Calculated properties

When a Ga atom (neighbours O at 1.83, 1.84 and 1.95 Å; H at 1.59 Å; nearest metal Ga at 3.04 Å; 1.59 Å from the defect) at an O vacancy holding two H (charge +2; as one H on metal and a hydroxyl; the missing O was bonded to 2 Ga and 1 Zn; nearest metals Ga at 1.8 Å, Zn at 2.0 Å, Ga at 2.7 Å, Zn at 3.1 Å and Zn at 3.6 Å) in low-density a-InGaZnO4 model with ρ = 5.24 g·cm⁻³ is calculated with HSE06 on r2SCAN geometries (remark: such values missed their lab check; a learned potential made the glass), the ⁷¹Ga quadrupole coupling C_Q (eQV_zz/h) is 20.5 MHz and the electric field gradient asymmetry parameter is 0.71. We ran r²SCAN on a Ga atom (bonded to 5 O; to 4 O without the defect; 3.42 Å from the defect) at an O vacancy (charge 0; the missing O was bonded to 3 Ga; nearest metals Ga at 1.2 Å, Ga at 1.9 Å, Ga at 2.5 Å, Ga at 3.3 Å and Ga at 3.4 Å) in amorphous Ga2O3 (remark: such values missed their lab check; a learned potential made the glass; includes a lasting rearrangement of the glass) and found that its ⁷¹Ga quadrupole coupling C_Q (eQV_zz/h) is -25.2 MHz and its electric field gradient asymmetry parameter is 0.63.